Crystal	Symmetry	System	Theory	Defect formation energy [eV]
Na<sub>2</sub>SiO<sub>3</sub>	Cm	neutral vacancy on the O sublattice (V<sub>O</sub>) (4-fold site), 36-atom supercell, elemental reference states	MACE-MPA-0 (machine-learned potential)	6.27